β-silicon nitride in P6_3/m, Si-site Mg paired with antisite Si on the N sublattice, charge -2, C1 but nearly Cs symmetry, local vibrational mode: the 4th highest of 4 found about its light atoms, mostly of atoms other than the defect's Mg, in a phonon gap by r²SCAN (remark: further local modes may be missing) => fraction of the mode's kinetic energy on an N atom 1.94 Å from the defect's Mg (larger fraction of 2 such atoms) 0.24, mode kinetic energy fraction on the top contributor of 3 nearby Si atoms 0.07, fractional contribution to the kinetic energy of the mode from one nitrogen atom located 2.28 Å from the defect magnesium 0.07, fractional contribution of a nearby silicon atom to the kinetic energy of the mode (2nd highest of 3 such contributions) 0.07, fraction of the mode's kinetic energy on an N atom 1.94 Å from the defect's Mg (smaller fraction of 2 such atoms) 0.06, fraction of the mode's kinetic energy localized on the defect's Mg atom 0.02
Al–O bond scission of AlO* to Al* + O* over Mo(110) by optB88-vdW//rev-vdW-DF2 (remark: this method puts whole depositions too far uphill) => ΔEr (each adsorbed species calculated separately) -0.26 eV